Q: What does r²SCAN+rVV10 give for a-Sb₁₂In₁₁Te₇₇ (remark: a learned potential made the glass)?
A: The mass density ρ_m is 5.876 g/cm³, the tensile modulus is 20.909 GPa, the average number of nearest neighbors per atom is 2.725, the mean bond distance is 2.886 angstrom and the ΔE_f is -0.041 eV/atom.

Q: What does r²SCAN+rVV10 give for a-Hf₀.₅La₀.₃₉Al₀.₁₁O₁.₄₃N₀.₂₁₄ (remark: a learned potential made the glass)?
A: The dens. is 7.62 g/cm³.

Q: What does r²SCAN+rVV10 give for amorphous Ga66In23Si11 oxide (remark: a learned potential made the glass)?
A: The mass density ρ_m is 5.277 g/cm³, the tensile modulus is 107.858 GPa, the mean number of nearest neighbours around a cation is 4.694, the mean bond distance is 1.932 angstrom and the ΔE_f is -2.067 eV/atom.

Q: What does r²SCAN+rVV10 give for amorphous 11.7Al₂O₃–11.2SiO₂–77.1TeO₂ (mol%) (remark: a learned potential made the glass)?
A: The dens. is 4.83 g/cm³.

Q: What does r²SCAN+rVV10 give for amorphous Ge25Sb15Se60 (remark: a learned potential made the glass)?
A: The dens. is 4.66 g/cm³.

Q: What does r²SCAN+rVV10 give for amorphous Si89Al11 oxynitride with 85% N (remark: a learned potential made the glass)?
A: The dens. is 3.00 g/cm³.

Q: What does r2SCAN give for amorphous W37Mo26Fe20Si17 (remark: a learned potential made the glass)?
A: The mass density ρ_m is 12.409 g/cm³, the average number of nearest neighbors per atom is 12.587, the mean bond distance is 2.767 angstrom and the ΔE_f is 0.159 eV/atom.

Q: What does r2SCAN give for Mg₄₀B₂₁Ti₂₁Zr₁₈ metallic glass (remark: a learned potential made the glass; the alloy has partly unmixed)?
A: The dens. is 3.55 g/cm³.

Q: What does r²SCAN+rVV10 give for amorphous Ge32Sb32Se36 (remark: a learned potential made the glass)?
A: The mass density ρ_m is 5.310 g/cm³, the tensile modulus is 31.858 GPa, the average number of nearest neighbors per atom is 3.030, the mean bond distance is 2.611 angstrom and the ΔE_f is -0.037 eV/atom.

Q: What does r²SCAN+rVV10 give for amorphous Si83Zn17 oxide (remark: a learned potential made the glass)?
A: The mass density ρ_m is 2.533 g/cm³, the tensile modulus is 62.283 GPa, the mean number of nearest neighbours around a cation is 3.976, the mean bond distance is 1.682 angstrom and the ΔE_f is -2.775 eV/atom.

Q: What does r²SCAN+rVV10 give for a-Sb₁₉S₈₁ (remark: a learned potential made the glass)?
A: The dens. is 2.99 g/cm³.

Q: What does r²SCAN+rVV10 give for amorphous 24.7Ga₂O₃–38.7ZnO–28SnO₂–8.7Al₂O₃ (mol%) (remark: a learned potential made the glass)?
A: The dens. is 5.35 g/cm³.

Q: What does r²SCAN+rVV10 give for a-Ge₄₉Sb₂₁Te₃₀ (remark: a learned potential made the glass)?
A: The mass density ρ_m is 5.639 g/cm³, the tensile modulus is 41.275 GPa, the average number of nearest neighbors per atom is 3.210, the mean bond distance is 2.650 angstrom and the ΔE_f is 0.101 eV/atom.

Q: What does r²SCAN+rVV10 give for amorphous 46In₂O₃–40.9GeO₂–13.1SnO₂ (mol%) (remark: a learned potential made the glass)?
A: The mass density ρ_m is 6.306 g/cm³, the tensile modulus is 105.907 GPa, the mean number of nearest neighbours around a cation is 5.461, the mean bond distance is 2.069 angstrom and the ΔE_f is -1.786 eV/atom.

Task: estimate the r²SCAN+rVV10 result for amorphous 73.9In₂O₃–26.1SnO₂ (mol%) (remark: a learned potential made the glass).
Answer: mass density ρ_m 6.937 g/cm³, tensile modulus 113.744 GPa, mean number of nearest neighbours around a cation 5.804, mean bond distance 2.153 angstrom and ΔE_f -1.787 eV/atom

Q: What does r²SCAN+rVV10 give for a-Si₀.₉₅Al₀.₀₅O₀.₇₉N₀.₇₉ (remark: a learned potential made the glass)?
A: The mass density ρ_m is 2.798 g/cm³, the tensile modulus is 167.387 GPa, the mean number of nearest neighbours around a cation is 4.018, the mean bond distance is 1.702 angstrom and the ΔE_f is -1.905 eV/atom.